Simulation summary

derived from the RPA on formation and cohesion (on PBEsol's orbitals) run on orthorhombic LaScO3 [Pnma] finished: RPA formation energy per O atom = -6.27 eV
derived from the RPA on formation and cohesion (on PBEsol's orbitals) run on trigonal barium calcium niobate [P-3m1] finished: RPA formation energy per O atom = -5.29 eV
derived from the RPA on formation and cohesion (on PBEsol's orbitals) run on Sr3MgNb2O9 [P-3m1] finished: RPA formation energy per O atom = -5.22 eV
derived from the RPA on formation and cohesion (on PBEsol's orbitals) run on hexagonal lanthanum sesquioxide [P-3m1] finished: RPA formation energy per O atom = -5.93 eV